Simulation summary

ordered NbW0.5Mo0.5S3Se, ultrathin sheet, under an in-plane biaxial strain of +1.5% by DFT-LDA => vacuum work function 6.1 eV
cubic zirconium nitride by DFT-LDA => N(E) within ~0.2 eV of E_F 0.327 states/eV per atom, average Fermi velocity 10.36 10⁵ m/s
NbW2 in I4/mmm, +1.6% biaxial strain in the (001) plane, other dimensions held by PET-MAD-S 1.6 (machine-learned potential) => elastic strain energy 11.65 meV per atom, mean in-plane stress σ_∥ (positive = tensile) 6.825 GPa
ThSbSe in P4/nmm by SevenNet-0 (machine-learned potential) => C44 19.75 GPa, ν_VRH 0.361, polycrystalline longitudinal sound velocity 3.382 km s⁻¹, aggregate shear-wave velocity V_S 1.578 km s⁻¹, Debye temperature Θ_D from the average sound velocity 176.4 K
CdF2 in P3121 by GGA-PBE => average electron effective mass 0.36 mₑ; vs experiment: CdF2 (Fm-3m): electron mass 0.4 m_e
NaBiTi2O6 in R3 by GGA-PBEsol => average volume per atom 12 Å³/atom
HfOsSi in P-62m by DFT-LDA => N(E) within ~0.2 eV of E_F 0.431 states/eV per atom
zinc-blende beryllium selenide in F-43m, +1% uniaxial strain parallel to [110] by GFN1-xTB (tight binding) => average volume per atom 17 Å³/atom
Sr2NiSn3O9 in Fmm2 by r2SCAN meta-GGA => largest on-site spin moment 1.660 Bohr magnetons
Ti3PtSi4 in Pm, +1% uniaxial strain parallel to [001] by PET-OMat-S (machine-learned potential) => average volume per atom 15 Å³/atom
Sc3InGa2N6 in C2, same cell size and shape as Sc3InAl2N6 by GGA-PBEsol => average electron effective mass 0.50 mₑ
HfSnS2Se2, ultrathin sheet by MS2 (remark: doubtful) => ionisation energy 6.3 eV